Formula  Space group  Method  Remark  Result
Bi6TeO12  R-3, No. 148  G0W0 from r²SCAN (with r²SCAN's spin-orbit coupling added)  -  calculated G0W0+SOC direct band gap 3.89 eV; calculated G₀W₀+SOC gap difference E_g(direct) − E_g(fundamental) 0.21 eV
TiV2N  I4/mmm, No. 139  r²SCAN  -  shear modulus G 128 GPa; modulus of elasticity in tension 324 GPa
Ba2PtO3  Imm2, No. 44  HSE06  -  calculated direct band gap 1.91 eV; calculated SOC-corrected band gap 1.78 eV
K2Mg2Si2O7  P-31m, No. 162  r²SCAN  -  formation energy -2.82 eV atom⁻¹
Y2Cu3Si  P21/m, No. 11  r²SCAN  -  mean atomic volume 17.9 Å3/atom
Ag8Mg3Ga4WF28  P1, No. 1  r²SCAN  -  formation energy -2.40 eV atom⁻¹
CH3ON5  Cc, No. 9  r²SCAN+rVV10  -  mean atomic volume 9.3 Å3/atom
ZnGaPS  R3m, No. 160  HSE06  -  calculated band gap E_g 2.78 eV
Y4AsTe3  Cmmm, No. 65  PBEsol  -  D_calc 6.22 g/cc; formation energy ΔE_cp relative to the most competing phases 21 meV/atom; total DOS at the Fermi energy 0.42 per eV per atom
LuY7Ni4F32  Cm, No. 8  r²SCAN+U  the magnetic order is undecided  net magnetization 0.00 μB/atom
Cu15Al4Ge  P4/mmm, No. 123  r²SCAN  -  D_calc 7.76 g/cc; formation energy ΔE_cp relative to the most competing phases 18 meV/atom; E_coh 3.98 eV atom⁻¹; total DOS at the Fermi energy 0.26 per eV per atom
Dy2RhAl4Si2  I4/mmm  r²SCAN  -  mean atomic volume 18.5 Å3/atom
CoIr  P-6m2, No. 187  r²SCAN  -  D_calc 16.19 g/cc; formation energy ΔE_cp relative to the most competing phases 11 meV/atom; E_coh 5.89 eV atom⁻¹; total DOS at the Fermi energy 0.72 per eV per atom
CeRuAsN  P4/nmm, No. 129  r²SCAN+rVV10  -  net magnetization 0.00 μB/atom
ZrIrGe  Pnma, No. 62  r²SCAN  -  net magnetization 0.00 μB/atom
WO2Cl2  Pmc21, No. 26  r²SCAN+D4  -  net magnetization 0.00 μB/atom